First-principles data

## structurally distorted (100)-oriented cubic TaN with a bare surface, B atom (bonded to 4 H and B; one of 2 alike) of intact adsorbed B2H6, coverage 0.65 per nm²
r2SCAN on r2SCAN+rVV10 geometries results
remark: the thin slab distorts; the surface is metastable, as it has a lower form; at best metastable, as a reacted form is lower
Bader charge of B (ground state): 1.76 e
Bader charge of B (with the core hole, counting its charge): -0.30 e
adsorbate's gain of Bader electrons with the core hole (which overstates the charge transfer): 1.07